First-principles data

According to DFT (r2SCAN), Sr9Bi4O3 (I4mm, #107) has a ΔEf of -1.84 eV per atom.
At the r2SCAN+rVV10 level, TlYTeSe (R-3m, #166) shows a ΔEf of -1.42 eV per atom.
At the r2SCAN+rVV10 level, SrCaSi (P4/nmm, #129) shows a ΔEf of -0.51 eV per atom.
According to DFT (r2SCAN), Ca2RuO4 (Pbam) has a ΔEf of -2.41 eV per atom.
According to DFT (r2SCAN), LiZr2O2 (R-3m, #166) has a ΔEf of -2.23 eV per atom.
At the r2SCAN+rVV10 level, SbTe2 (C2/m, #12) shows a ΔEf of -0.08 eV per atom.
According to r2SCAN+U, Mo32O47 (C2, #5) has a ΔEf of -1.88 eV per atom.
According to DFT (r2SCAN), SrIrAs (P213) has a ΔEf of -0.90 eV per atom.